## trigonal Ca$_{2}$SF$_{2}$ (P$\bar{3}$m1)
DFT (r2SCAN) results
C$_{33}$: 136.4 GPa
C$_{44}$: 51.41 GPa
Voigt-Reuss-Hill Poisson ratio ν$_{VRH}$: 0.254
longitudinal wave speed c$_{L}$ in a polycrystal: 6.710 km s⁻¹
S-wave velocity of the polycrystalline material: 3.854 km s⁻¹
elastic-constant Debye temperature T$_{D}$: 493.1 K

## tetragonal MnPt$_{7}$ (I4/mmm), uniaxially strained by +2.25% along [001]
DFT (PBEsol) results
theoretical density: 19.79 g/cm^3
average Poisson strain: -0.815 %